{"formula": "TiNbMo2", "sg": "C2/m", "case": "+3% shear strain between [001] and [010]", "xc": "r²SCAN", "density of electronic states g(E) within roughly 0.2 eV on either side of the Fermi level [states/eV per atom]": 1.046, "⟨v_F⟩ [10⁵ m/s]": 4.711, "E(ε) − E(0) [meV atom⁻¹]": 3.129, "τ [GPa]": 2.061}
{"formula": "orthorhombic SnZnTa₂", "sg": "Pmmm", "xc": "PBE", "density of electronic states g(E) within roughly 0.2 eV on either side of the Fermi level [states/eV per atom]": 0.540}
{"formula": "trigonal Al₂GaNi₂", "sg": "P3m1", "case": "+3% shear deformation between [112̄0] and [0001]", "xc": "rSCAN", "density of electronic states g(E) within roughly 0.2 eV on either side of the Fermi level [states/eV per atom]": 0.248}
{"formula": "monoclinic WNbGe₂Si₂", "sg": "Cm", "case": "ε_biax = +2% in the (001) plane, all other strains zero", "xc": "r²SCAN", "density of electronic states g(E) within roughly 0.2 eV on either side of the Fermi level [states/eV per atom]": 0.256}
{"formula": "monoclinic TaGaSe₄", "sg": "P2/m", "xc": "revPBE", "density of electronic states g(E) within roughly 0.2 eV on either side of the Fermi level [states/eV per atom]": 0.291}
{"formula": "cubic In₂PdLi", "sg": "Fm3̄m", "xc": "PBE", "density of electronic states g(E) within roughly 0.2 eV on either side of the Fermi level [states/eV per atom]": 0.278, "⟨v_F⟩ [10⁵ m/s]": 10.42}
{"formula": "Mn6AlBSb", "sg": "P-6", "case": "no spin", "xc": "SCAN", "density of electronic states g(E) within roughly 0.2 eV on either side of the Fermi level [states/eV per atom]": 1.803}
{"formula": "monoclinic Sn₂Fe₅HfGe₂", "sg": "Cm", "case": "+2% equibiaxial strain in (100)", "xc": "PBE", "density of electronic states g(E) within roughly 0.2 eV on either side of the Fermi level [states/eV per atom]": 0.714, "spin polarization around the Fermi energy [%]": -29.15, "maximum local spin moment [μB]": 2.489, "E(ε) − E(0) [meV atom⁻¹]": 8.682, "avg. in-plane stress (+ = tension) [GPa]": 3.995}
{"formula": "WMoTe2S2", "case": "sheet, +1.2% biaxial strain in its plane", "xc": "PBE", "density of electronic states g(E) within roughly 0.2 eV on either side of the Fermi level [states/eV per atom]": 0.335, "E(ε) − E(0) [meV atom⁻¹]": 3.841, "mean normal membrane stress (tension positive) [N/m]": 1.446}
{"formula": "LuGaGe", "sg": "P-6m2", "xc": "PBEsol", "density of electronic states g(E) within roughly 0.2 eV on either side of the Fermi level [states/eV per atom]": 0.293, "⟨v_F⟩ [10⁵ m/s]": 6.471}
{"formula": "PbSrHfNbO6", "sg": "F-43m", "xc": "PBE", "density of electronic states g(E) within roughly 0.2 eV on either side of the Fermi level [states/eV per atom]": 0.360}
{"formula": "hexagonal BiPd", "sg": "P6₃/mmc", "xc": "PBEsol", "density of electronic states g(E) within roughly 0.2 eV on either side of the Fermi level [states/eV per atom]": 0.480, "⟨v_F⟩ [10⁵ m/s]": 8.575}
{"formula": "hexagonal SnInCdAu₂", "sg": "P6̄m2", "xc": "PBE", "density of electronic states g(E) within roughly 0.2 eV on either side of the Fermi level [states/eV per atom]": 0.397}
{"formula": "monoclinic NiPt₂Co", "sg": "Cm", "case": "ε_[100] = -1%, uniaxial", "xc": "PBE", "density of electronic states g(E) within roughly 0.2 eV on either side of the Fermi level [states/eV per atom]": 1.163, "⟨v_F⟩ [10⁵ m/s]": 2.862, "spin polarization around the Fermi energy [%]": -55.68, "maximum local spin moment [μB]": 1.863}
{"formula": "B2 AlPt", "sg": "Pm-3m", "xc": "PBEsol", "density of electronic states g(E) within roughly 0.2 eV on either side of the Fermi level [states/eV per atom]": 0.333}
{"formula": "W2Ru3", "sg": "I4/mmm", "xc": "PBEsol", "density of electronic states g(E) within roughly 0.2 eV on either side of the Fermi level [states/eV per atom]": 0.890}
{"formula": "TiTaAlC", "sg": "P-6m2", "case": "at 8 GPa", "xc": "PBEsol", "density of electronic states g(E) within roughly 0.2 eV on either side of the Fermi level [states/eV per atom]": 0.323}
{"formula": "orthorhombic ZrBaGe₂", "sg": "Pmn2₁", "case": "ε_[010] = +2%, uniaxial", "xc": "PBEsol", "density of electronic states g(E) within roughly 0.2 eV on either side of the Fermi level [states/eV per atom]": 0.594, "E(ε) − E(0) [meV atom⁻¹]": 2.402, "uniaxial tensile stress (negative in compression) [GPa]": 1.653}
{"formula": "GeC", "sg": "Cm", "xc": "r2SCAN+rVV10", "remark": "doubtful", "density of electronic states g(E) within roughly 0.2 eV on either side of the Fermi level [states/eV per atom]": 0.043}
{"formula": "AgCuZn2", "sg": "P4/mmm", "xc": "PBE", "density of electronic states g(E) within roughly 0.2 eV on either side of the Fermi level [states/eV per atom]": 0.255, "⟨v_F⟩ [10⁵ m/s]": 11.97}
{"formula": "trigonal ReSTe", "sg": "P3̄m1", "xc": "LAK", "density of electronic states g(E) within roughly 0.2 eV on either side of the Fermi level [states/eV per atom]": 0.680}
{"formula": "monoclinic Ni₂PdPtSi₄", "sg": "Pm", "case": "+2% equibiaxial strain in (010)", "xc": "PBEsol", "density of electronic states g(E) within roughly 0.2 eV on either side of the Fermi level [states/eV per atom]": 0.340, "E(ε) − E(0) [meV atom⁻¹]": 6.597, "avg. in-plane stress (+ = tension) [GPa]": 3.845}
{"formula": "orthorhombic TaNbCSi", "sg": "Pmm2", "case": "lattice parameters set to NbWCSi values", "xc": "r²SCAN", "density of electronic states g(E) within roughly 0.2 eV on either side of the Fermi level [states/eV per atom]": 0.402, "⟨v_F⟩ [10⁵ m/s]": 3.045}
{"formula": "tetragonal ZnAgCoTa", "sg": "P4mm", "case": "at 8 GPa", "xc": "PBEsol", "density of electronic states g(E) within roughly 0.2 eV on either side of the Fermi level [states/eV per atom]": 0.796}
{"formula": "trigonal Ni₂Ir₃RuSi₃", "sg": "P3m1", "xc": "LDA", "density of electronic states g(E) within roughly 0.2 eV on either side of the Fermi level [states/eV per atom]": 0.686}
{"formula": "C15 Co₂Ti", "sg": "Fd3̄m", "xc": "LDA", "density of electronic states g(E) within roughly 0.2 eV on either side of the Fermi level [states/eV per atom]": 1.295}
{"formula": "tetragonal Cu₃Ni₂", "sg": "I4/mmm", "case": "ε_[110] = +2%, uniaxial", "xc": "PBE", "remark": "doubtful", "density of electronic states g(E) within roughly 0.2 eV on either side of the Fermi level [states/eV per atom]": 0.821}
{"formula": "orthorhombic Al₂Co", "sg": "Cmcm", "case": "lattice parameters set to TiAl₂ values", "xc": "PBEsol", "density of electronic states g(E) within roughly 0.2 eV on either side of the Fermi level [states/eV per atom]": 0.575, "free-carrier plasma energy averaged over all directions [eV]": 3.877, "⟨ρλ⟩ (orientational average) [10⁻¹⁶ Ω m²]": 13.56}
{"formula": "3C-silver", "xc": "r²SCAN", "density of electronic states g(E) within roughly 0.2 eV on either side of the Fermi level [states/eV per atom]": 0.262, "⟨v_F⟩ [10⁵ m/s]": 14.64}
{"formula": "ScMgBiSb", "sg": "P4/nmm", "xc": "PBEsol", "density of electronic states g(E) within roughly 0.2 eV on either side of the Fermi level [states/eV per atom]": 0.587}
{"formula": "orthorhombic BiInPd₂", "sg": "Pmn2₁", "case": "lattice parameters set to Pd₂InSb values", "xc": "PBEsol", "density of electronic states g(E) within roughly 0.2 eV on either side of the Fermi level [states/eV per atom]": 0.297}
{"formula": "cubic ordered Sn₀.₅Ge₀.₅", "sg": "F4̄3m", "case": "-3% equibiaxial strain in (001)", "xc": "RPBE", "density of electronic states g(E) within roughly 0.2 eV on either side of the Fermi level [states/eV per atom]": 0.058, "E(ε) − E(0) [meV atom⁻¹]": 13.43, "avg. in-plane stress (+ = tension) [GPa]": -2.436}